Computed values

compound	method	remark	energy of Au in the substitutional position above its ground-state configuration there [eV]	energy difference between the substitutional Au–vacancy pair on Cu sites and the most stable state of Au there [eV]	excess energy of interstitial or interstitialcy Au over the most favorable Au state there [eV]
gold grain-boundary diffusion along the CSL Σ5 (310)[001] symmetric tilt boundary in face-centred cubic copper	RPBE	the same calculation in r2SCAN missed its lab check	0.00	0.55	0.26